Computed values

monoclinic InGaZnO4 (P2/m, monoclinic), nearest-neighbor Va(Zn)–N(O) pair, with an ordered cation distribution, O site with local environment 2 Ga + 2 Zn, mean neighbour distance 1.99 Å, net spin moment 1 μB when the charge is +2 and 2 μB when it is +1, in a metastable geometry when it is +2 by DFT-r2SCAN (remark: the same atoms are lower as another defect; such values missed their lab check) → effective phonon energy (charge +2, along the +2/+1 configuration coordinate) 20 meV, relaxation energy (charge +1, from the geometry of charge +2) 1.44 eV, Huang Rhys factor (charge +1, from the geometry of charge +2) 53, effective phonon energy (charge +1, along the +2/+1 configuration coordinate) 24 meV
AlH2(dmap) adsorbed on Al-terminated Ni2Al3(10-11), dmap: 1-dimethylamino-2-propoxide by detailed balance with unit sticking on rev-vdW-DF2 (remark: this method missed its lab check on binding energies) → log10 of the desorption rate constant in s⁻¹ (200 °C) -7.2, log10 of the desorption rate constant in s⁻¹ (300 °C) -2.6, log10 of the desorption rate constant in s⁻¹ (400 °C) 0.5
exchange reaction NbF5(g) + BBr3(g) → NbBrF4(g) + BBr2F(g) by CCSD(T)//ωB97X-D3(BJ) (remark: not checked against measurements; its basis overbinds saddles with such heavy atoms, so the barrier is probably too low) → activation enthalpy at 298 K (from separated reactants, singlet path) -6.6 kJ/mol
Ga vacancy near the interface of SiO2 on the polar faces of GaN, interface 2: N-polar GaN(000-1) against SiO2, site 3.9 Å into GaN with 4 N neighbours by TASK (remark: one site in one model; a metastable level in HSE06; the defect moves or rebonds away from this site; not converged with the cell's size; the same calculation in HSE06 missed its lab check) → transition level above valence band of GaN (+2/+1) 0.69 eV
Si(111) surface whose outermost atoms are each bonded to one terminal H, ordered monolayer of the alkene C9H10 (Si-H* + R-CH=CH2 → Si-CH2CH2R*, R = benzyl), 3.91 molecules/nm², 2 per cell by rev-vdW-DF2 (remark: this kind of calculation missed its lab check) → monolayer thickness (from the uncoated surface's top atom to the molecules', not counting H) 7.3 Å
pristine MgO(100), ordered monolayer of the amine C6H7N (R-NH2 → RNH2*, R = phenyl), 4.55 molecules/nm², 2 per cell by rev-vdW-DF2 (remark: this kind of calculation missed its lab check; such changes were mostly too negative; not every molecule is bonded to the surface) → change in work function on coating (the step in the vacuum level, with no band bending) -0.47 eV
amorphous phase of In-Ga-Zn-O with 1:2:1 cation stoichiometry, 12 O atoms (those within 4 Å of the defect) at an O vacancy (charge 0; the missing O was bonded to 2 Ga and 1 Zn; nearest metals Ga at 1.6 Å, Ga at 1.9 Å, Zn at 2.6 Å, Ga at 3.0 Å and Ga at 3.1 Å) by DFT-r2SCAN (remark: not checked against measurements; a learned potential made the glass) → mean initial-state O 1s binding-energy shift (relative to the same atoms without the defect) 0.03 eV
reaction Al(N(CH3)2)I* → AlI* + N(CH3)2* on Al/Cu-terminated η2-CuAl(001) (axes b < c < a) by optB88-vdW//rev-vdW-DF2 (remark: this method puts whole depositions too far uphill) → reaction energy (each species adsorbed separately) 0.48 eV
amorphous oxide of In and Ga in the atomic ratio 1:2, Ga atom (neighbours O at 1.82, 1.84, 1.85 and 1.86 Å; nearest metal Ga at 2.97 Å; 6.5 Å from the defect) at an O vacancy holding one H (charge 0; as H on metal; the missing O was bonded to 2 In and 2 Ga; nearest metals Ga at 1.7 Å, Ga at 2.3 Å, In at 2.4 Å, In at 2.6 Å and Ga at 3.6 Å) by LAK on r2SCAN geometries (remark: a learned potential made the glass; it may ionize in a larger cell; this form is never the stable one in HSE06) → net s spin on the atom (in its PAW sphere) 0.008 electrons, net p spin on the atom (in its PAW sphere) 0.006 electrons, net d spin on the atom (in its PAW sphere) 0.002 electrons
interstitial O near the interface of HfO2 on Si(001), 0.6 Å into the Si from interface 1, the upper (001) face of Si against HfO2, bonded to 2 Si at charge 0, bonded to 1 Hf + 1 Si at charge -2 by HISS (remark: one site in one model; one charge is only metastable; not converged with the cell's size; its depth differs with its charge; the same calculation in HSE06 missed its lab check) → transition level above valence band of Si (0/-2) 2.53 eV
wurtzite ZnO (P6_3mc, hexagonal), Os(Zn), μ_tot(q = +3) = 1 μB, μ_tot(q = +2) = 0 μB by DFT-r2SCAN (remark: such values missed their lab check) → relaxation energy (charge +3, from the geometry of charge +2) 0.69 eV, Huang Rhys factor (charge +3, from the geometry of charge +2) 20, effective phonon energy (charge +3, along the +3/+2 configuration coordinate) 29 meV, relaxation energy (charge +2, from the geometry of charge +3) 0.73 eV, Huang Rhys factor (charge +2, from the geometry of charge +3) 20, effective phonon energy (charge +2, along the +3/+2 configuration coordinate) 30 meV
cubic BN (F-43m, cubic), Ti(B), ground-state structure at each charge state q by DFT-r2SCAN (remark: not checked against measurements) → relaxation volume (charge -1, Fermi level at the valence band top) 13.4 Å³, relaxation volume (charge -1, Fermi level at the conduction band bottom) 12.8 Å³, slope of the formation energy with tensile biaxial strain in the (001) plane (charge -1, Fermi level at the valence band top) -514 meV/%, slope of the formation energy with tensile strain under uniaxial stress along [110] (charge -1, Fermi level at the valence band top) -259 meV/%
amorphous phase of In-Ga-Zn-O with 1:4:1 cation stoichiometry, Ga atom (bonded to 4 O; 4.00 Å from the defect) at an O vacancy holding one H (charge -1; as H on metal; the missing O was bonded to 3 Ga and 1 Zn; nearest metals Ga at 1.5 Å, Ga at 1.8 Å, Zn at 2.2 Å, Ga at 2.4 Å and Zn at 3.4 Å) by DFT-r2SCAN (remark: not checked against measurements; a learned potential made the glass; it may ionize in a larger cell; metals trap two of the electrons, and in HSE06 such forms are almost never as stable as charge +1; without the cell's charged background, about 0.2 eV higher per unit of positive charge; with the core hole its sign may differ) → initial-state Ga 1s binding-energy shift (relative to its element's mean in the defect-free film) 0.37 eV, initial-state Ga 1s binding-energy shift (relative to the same atom without the defect) 0.05 eV
amorphous oxide of Ga and Zn in the atomic ratio 2:1, O atom (neighbours Ga at 1.84 Å (which has 3 O), Zn at 1.88 Å (3 O), Zn at 1.97 Å (4 O); 2.92 Å from the defect) at an O vacancy holding one H (charge 0; as H on metal; the missing O was bonded to 3 Ga; nearest metals Ga at 2.2 Å, Ga at 2.3 Å, Ga at 2.4 Å, Ga at 2.7 Å and Zn at 3.0 Å) by LAK on r2SCAN geometries (remark: a learned potential made the glass; this form is never the stable one in HSE06) → net s spin on the atom (in its PAW sphere) 0.007 electrons, net p spin on the atom (in its PAW sphere) 0.084 electrons
monoclinic HfO2, nearest-neighbor Lu(Hf)–F(O) pair, charge -1, spin 1/2, on the O site with 3 Hf at a mean 2.08 Å, about C1 symmetry, nucleus: Hf with 7 O at 2.07 to 2.25 Å, 3.2 Å from the atom with the most spin by PBEsol on HSE06 geometries → net spin on the atom (in its Voronoi cell) 0.142 electrons
the reaction CH3CH2CH2CH2* → CH3CH2CH2CH* + H* on Mo/Si-terminated tetragonal MoSi2(110) by harmonic transition-state theory on optB88-vdW//rev-vdW-DF2 (remark: the same calculation in rev-vdW-DF2 missed its lab check on barriers) → log10 of the forward rate constant in s⁻¹ (200 °C) 6.7, log10 of the forward rate constant in s⁻¹ (300 °C) 7.8, log10 of the forward rate constant in s⁻¹ (400 °C) 8.6, log10 of the backward rate constant in s⁻¹ (300 °C, per site at unit coverages) 6.9